First-principles data

| Compound | Symmetry | Case | Theory | Remark | Surface energy [J/m²] |
|---|---|---|---|---|---|
| C15 Au2Na(100) | - | - | r²SCAN | - | 0.8 |
| Ga3BO6 | Pnma | (101) surface | r²SCAN+rVV10 | - | 1.4 |
| Al3CuN5P(130) | C222_1, no. 20 | - | r²SCAN | may be polar | 2.4 |
| cubic Laves phase lanthanum dialuminide(211) | Fd-3m, no. 227 | - | r²SCAN | - | 1.2 |
| Ga2N4SnZn(001) | Pmn2_1, no. 31 | - | r²SCAN | may be polar | 1.9 |
| NbOsTa2W5(50-1) | C2/m, no. 12 | - | r²SCAN | - | 3.2 |
| ThMo2O8 | P4/mcc | (203) surface | r²SCAN | perhaps lowered by a distortion | 0.5 |
| alpha-magnesium pyrovanadate(010) | - | - | r²SCAN | - | 0.6 |
| AlPd4(001) | I4/m, no. 87 | - | r²SCAN | - | 1.7 |
| Hf4MoGe3 | I4/mcm | (100) surface | r²SCAN | - | 2.1 |
| Heusler Pd2MnSb | Fm-3m | (111) surface | r²SCAN | - | 1.1 |
| Y2PdAu3 | P4mm | (001) surface | DFT-LDA | - | 1.6 |
| B2Mn6Si(101) | Immm, no. 71 | - | r²SCAN | - | 2.2 |
| B2Eu3O6(11-2) | C2/c, no. 15 | - | r²SCAN | - | 0.7 |
| BaO6PbScTa(01-12) | R3m, no. 160 | - | r²SCAN | - | 1.1 |
| Cu2Pt5W2(109) | I4/mmm, no. 139 | - | r²SCAN | - | 2.0 |
| BHf3N(10-3) | P2_1/m, no. 11 | - | r²SCAN | - | 2.3 |
| CuInSSe2Zr(0001) | P-3m1, no. 164 | another termination | r²SCAN+rVV10 | - | 0.4 |
| γ-InSe | R3m | (0001) surface | r²SCAN | - | 0.0 |
| GaRh12Sb11Se12(20-21) | P3, no. 143 | - | r²SCAN+rVV10 | - | 1.3 |
| Ta2W3Zn | P4/nmm | (001) surface | r²SCAN | - | 0.8 |
| FeGa3N3O9Zn8(1-10) | P1, no. 1 | - | r²SCAN | - | 1.2 |
| CrSi2-type niobium digermanide(0001) | - | - | r²SCAN+rVV10 | - | 2.1 |
| CuGePt14(12-1) | P-1, no. 2 | - | r²SCAN | - | 1.6 |
| Ti3BO | Cmcm | (010) surface | r²SCAN | - | 1.6 |
| ordered OsGe0.25Si0.75(12-32) | R3, no. 146 | - | r²SCAN | may be polar | 2.3 |
| PbGe12Si11O46(O2) | P1 | (1-11) surface | r²SCAN | may be polar | 0.9 |
| chalcopyrite As2BeSn(102) | - | - | r²SCAN | - | 0.9 |
| ReB2-type WB2 | P63/mmc | (10-10) surface | r²SCAN | - | 3.3 |
| OTi4(100) | Pmmm, no. 47 | - | r²SCAN | - | 2.1 |
| Fe3ScSi2(21-32) | P6/mmm, no. 191 | - | r²SCAN | - | 2.2 |
| Tl2WO4 (thallium tungstate) | C2, no. 5 | (110) surface | r²SCAN | - | 0.2 |